With PBE, we obtain for CoP2 [Pnnm] (no spin) a volume of 13.1 Å³/atom.
With r2SCAN with independent particles and HSE06's gap, at 589 nm, we obtain for trigonal YBiTe3 [P3m1] (gap: HSE06, wavelength: 589, thickness: 500) a refractive index at 589 nm of 4.53 and a birefringence at 589 nm of 0.056.